low quartz (SiO2), vacant O site paired with a F-for-O substitution (Va(O)–F(O)), net spin 0 μB at charge +3 and 1 μB at charge +2, in a metastable form at charge +2
functional: HISS
remark: one charge is never the lowest (negative U); the pair isn't bound at some charges; an unsure charge correction; one vibration describes it poorly; other motions may carry the capture; from an extrapolated curve; such barriers missed their lab check, and real ones can be far lower
Marcus capture barrier (hole capture at charge +2): 0.03 eV

bixbyite Y2O3, vacant Y site (Va(Y)), on the Y site with 6 O neighbours at a mean 2.28 Å, net spin 3 μB at charge +2 and 2 μB at charge +1
functional: HISS
remark: the spin is unsure; such barriers missed their lab check, and real ones can be far lower
Marcus capture barrier (electron capture at charge +2): 2.38 eV

2H-AlN, As-for-N substitution (As(N)), net spin 1 μB at charge +1 and 0 μB at charge 0
functional: HSE06
remark: such barriers missed their lab check, and real ones can be far lower
Marcus capture barrier (hole capture at charge 0): 0.07 eV

3C-SiC, Sc-for-Si substitution (Sc(Si)), net spin 0 μB at charge +1 and 1 μB at charge 0
functional: HSE06
remark: the spin is unsure; may be a broken-symmetry spin state; other motions may carry the capture; the carrier changes its orbital on the way; from an extrapolated curve; such barriers missed their lab check, and real ones can be far lower
Marcus capture barrier (electron capture at charge +1): 1.95 eV